compound	space group	case	theory	enthalpy of formation [eV/atom]
NiTiTe$_{2}$	Pmna, No. 53	-	r²SCAN+rVV10	-0.67
Ba2LaNb0.75Bi0.25O6	C2/m	random alloy	r²SCAN	-3.12
M-type GdTaO4	C2/c	-	r²SCAN	-3.51
Ba$_{0.762}$Ca$_{2.238}$SnO	Pm$\bar{3}$m, No. 221	disordered solid solution	r²SCAN+rVV10	-1.74
Nb$_{x}$V$_{1-x}$Al$_{3}$ (x = 0.25)	I4/mmm, No. 139	disordered solid solution	r²SCAN	-0.37
Ba$_{5}$Bi$_{2}$O$_{10}$	Cc, No. 9	-	r²SCAN	-2.22
Ti$_{2.5}$Sc$_{2.5}$Si$_{3}$	P6$_{3}$/mcm, No. 193	disordered solid solution	r²SCAN	-0.74
BaCa2(CO3)2F2	Cmcm	-	r²SCAN	-2.86
Fe0.75Mn0.25Al6	Cmcm	random alloy	r²SCAN	-0.13
C15 NaAu$_{2}$	-	-	r²SCAN	-0.39
Nb$_{3}$SICl$_{6}$	P3m1, No. 156	-	r²SCAN+rVV10	-1.52
Sc$_{4}$N$_{3}$	R$\bar{3}$m, No. 166	-	r²SCAN	-1.88
Lu$_{x}$Sc$_{1-x}$VO$_{4}$ (x = 0.25)	I4$_{1}$/amd, No. 141	disordered solid solution	r²SCAN	-3.16
Ti0.625Ir0.375O2	Pbca	random alloy	r²SCAN	-2.32
Pb$_{x}$Mg$_{1-x}$Se (x = 0.489)	Fm$\bar{3}$m, No. 225	disordered solid solution	r²SCAN+rVV10	-1.02
YPd$_{2}$O$_{4}$	I4$_{1}$/a, No. 88	-	r²SCAN	-1.81
Fe$_{5}$O$_{7}$	Cm, No. 8	-	r²SCAN+U	-1.54
Zr$_{2}$InN$_{0.25}$C$_{0.75}$	P6$_{3}$/mmc, No. 194	disordered solid solution	r²SCAN	-0.94
Nb1.5Ti0.5AlC	P63/mmc	random alloy	r²SCAN	-0.66
ScHBrCl	P6$_{3}$mc, No. 186	-	r²SCAN+rVV10	-1.71
InGa$_{3}$N$_{4}$	Cm, No. 8	-	r²SCAN	-0.46
CuSc$_{x}$Ga$_{1-x}$O$_{2}$ (x = 0.5)	R$\bar{3}$m, No. 166	disordered solid solution	r²SCAN	-2.02
Ba2V0.25Fe0.75O4	P21/c	random alloy	r²SCAN+U	-2.61
1T-chromium ditelluride	-	-	r²SCAN+rVV10	-0.36